At the BEEF-vdW level, Sc2TeS (R3m) (-1% biaxial strain in the (11-20) plane) (remark: doubtful: the average over energy may be far from the value at the Fermi level itself, and can even change the other way) shows a DOS within ~0.2 eV of EF of 0.242 states/eV per atom.
At the hybrid DFT (HSE06) level, VO3 (P6322) shows a DOS within ~0.2 eV of EF of 0.159 states/eV per atom, a spin polarisation near the Fermi level of -100 % and a max. atomic spin moment ms of 0.448 Bohr magnetons.
At the HISS level, LiO8 (P-1) shows a DOS within ~0.2 eV of EF of 0.304 states/eV per atom.
At the DFT (r2SCAN) level, L12 Ni3Sn (Pm-3m, #221) (+0.8% uniaxial deformation along [001]) shows a DOS within ~0.2 eV of EF of 0.666 states/eV per atom, an average vF of 1.502 10⁵ m/s, a strain energy of 0.422 meV atom⁻¹ and a σ (uniaxial, tension positive) of 1.391 GPa.
At the hybrid DFT (HSE06) level, tetragonal WNi3In2 (P4/mmm, #123) shows a DOS within ~0.2 eV of EF of 0.451 states/eV per atom, an arithmetic mean of the Voigt and Reuss shear moduli of 60.72 GPa, a Young's modulus E in the Hill approximation of 162.4 GPa, an elastic stiffness constant C11 of 221.9 GPa, an elastic stiffness constant C12 of 130.6 GPa and an elastic stiffness constant C13 of 147.8 GPa.
According to r2SCAN+rVV10, hexagonal Ni3In2Ge (P6/mmm, #191) (fixed Ni3In2Sn cell) has a DOS within ~0.2 eV of EF of 0.464 states/eV per atom, a spin polarisation near the Fermi level of -4.83 % and a max. atomic spin moment ms of 0.225 Bohr magnetons.
At the HSE06+D3(BJ) level, rhombohedral PtTe (R-3m, #166) (+1.2% uniaxial deformation along [1-100]) shows a DOS within ~0.2 eV of EF of 0.369 states/eV per atom, an average vF of 10.10 10⁵ m/s, a strain energy of 0.657 meV atom⁻¹ and a σ (uniaxial, tension positive) of 0.878 GPa.
According to MS2, monoclinic CuAl5 (P2/m, #10) has a DOS within ~0.2 eV of EF of 0.370 states/eV per atom.
According to DFT (PBEsol), tetragonal La2CuSiAl6 (P4mm, #99) (remark: doubtful) has a DOS within ~0.2 eV of EF of 0.511 states/eV per atom.
According to HSE06+D3(BJ), rhombohedral TaSe2 (tantalum(IV) selenide) (R-3m, #166) (+1.12% shear, axes [1-100] and [11-20]) has a DOS within ~0.2 eV of EF of 0.412 states/eV per atom, an average vF of 6.532 10⁵ m/s, a strain energy of 0.521 meV atom⁻¹ and a shearing stress (τ) of 0.732 GPa.
According to WC, tetragonal Ta3Pd2 (I4/mmm, #139) has a DOS within ~0.2 eV of EF of 0.686 states/eV per atom.
According to OFR2, SrNi2As2 (I4/mmm) (+3% biaxial strain in the (100) plane, other dimensions held) has a DOS within ~0.2 eV of EF of 0.643 states/eV per atom, a strain energy of 14.70 meV atom⁻¹ and a ⟨σ∥⟩ (tension positive) of 4.545 GPa.
According to hybrid DFT (HSE06), Zr6IrPd (I4/mmm) (on the lattice of Ti6IrPd) has a DOS within ~0.2 eV of EF of 0.524 states/eV per atom.
At the optB88-vdW level, orthorhombic TiCrRu5Ir (Amm2, #38) (P = 16 GPa) shows a DOS within ~0.2 eV of EF of 1.024 states/eV per atom.
At the r2SCAN+SOC level, orthorhombic Ta3GeC (Cmcm, #63) shows a DOS within ~0.2 eV of EF of 0.380 states/eV per atom.
According to optB88-vdW, trigonal RuCu3Ni2 (P3m1, #156) has a DOS within ~0.2 eV of EF of 1.198 states/eV per atom, a spin polarisation near the Fermi level of -42.34 % and a max. atomic spin moment ms of 0.466 Bohr magnetons.